First-principles data

B3LYP-D4/C-PCM with no outer waters gives [Ga(CH2N5)(CH3N5)(OH)2(H2O)] dissolved in water (trigonal bipyramidal, singlet, ligand bound by 2 ring N, protonated at ring N; ligand, in any protonation state: 5-aminotetrazolate) a highest normal-mode frequency (harmonic) of 3826 1/cm.
B3LYP-D4/C-PCM with no outer waters gives [TaO(C2O4)(OH)3]2- (solvent: water) (distorted octahedral, singlet, ligand bound by 2 carboxyl O; ligand, in any protonation state: oxalate) a highest normal-mode frequency (harmonic) of 3821 1/cm.